Computed values

With rev-vdW-DF2, we obtain for CH3CH2I* → CH3CHI* + H* on EtCp-precovered Ir(111) (1.9 EtCp/nm²) (simulation cell of 1.61 nm² in the surface plane) (remark: a reactant or product has no intact minimum) a C–H distance in the transition state, breaking bond of 1.27 Å, a modulus of the imaginary harmonic frequency of the transition structure on a rigid slab of 352 cm^-1, a net QTAIM charge on the adsorbate in the transition state of 0.12 e and a ΔE_ZPE‡ for the forward reaction of -0.12 eV.
Calculations on the dissociation of adsorbed CH3OH to adsorbed CH2OH and H on Ru(0001) with 2.5 preadsorbed acetylacetonate ligands per nm² (1.59 nm² cell, acac: acetylacetonate) with rev-vdW-DF2 (remark: the barrier may be too high, as the path starts above the reactants' lowest state) yield a C–H distance in the transition state, breaking bond of 1.55 Å, a modulus of the imaginary harmonic frequency of the transition structure on a rigid slab of 950 cm^-1, a net QTAIM charge on the adsorbate in the transition state of -0.06 e and a ΔE_ZPE‡ for the forward reaction of -0.15 eV.
With rev-vdW-DF2, we obtain for the reaction CH2CCHCCH* → CH2CCHCC* + H* on Sc/Si-terminated ScSi(010) (axes c < a < b) a C–H distance in the transition state, breaking bond of 1.78 Å, a modulus of the imaginary harmonic frequency of the transition structure on a rigid slab of 831 cm^-1, a net QTAIM charge on the adsorbate in the transition state of -2.51 e and a ΔE_ZPE‡ for the forward reaction of -0.19 eV.
With rev-vdW-DF2, we obtain for the reaction Sc(acac)3* → Sc(CH3C(O)CHC(CH2)O)(acac)2* + H* on Al/Sc-terminated Al3Sc(111) precovered with 4.9 CH3 per nm² (2.03 nm² cell, acac: acetylacetonate) a C–H distance in the transition state, breaking bond of 1.61 Å, a modulus of the imaginary harmonic frequency of the transition structure on a rigid slab of 1175 cm^-1, a net QTAIM charge on the adsorbate in the transition state of -3.24 e and a ΔE_ZPE‡ for the forward reaction of -0.18 eV.